First-principles data

A substitutional bismuth impurity at the niobium site (Bi_{Nb}) in Nb2CN (P-3m1, #164) (+2% (0001) epitaxial strain, dopant fraction 1/18) was studied in LDA (remark: doubtful: it includes the strain energy of another functional's geometry), where its energy of substitution equals 6.73 eV.